Calculations on Ti solute at the (11-21)[1-100] symmetrical tilt grain boundary in hcp Ru (substitutional at a Ru site 1.9 Å from the GB plane, one solute per 0.84 nm²) with r²SCAN (remark: this method missed its lab check) yield an energy change on moving the solute from a substitutional site in bulk Ru to the segregation site of -0.25 eV.